formula  space group  case  theory  remark  computed widest gap near the Fermi level [eV]  computed gap between filled and empty levels [eV]
ordered Sc₀.₅In₀.₅N  C2/c  carbon on the nitrogen site (CN) (next to 3 In and 3 Sc), 1 in 16  r2SCAN  doubtful: the moment doesn't fit the electron count, so bands are partly filled on this k-mesh  1.508  0.000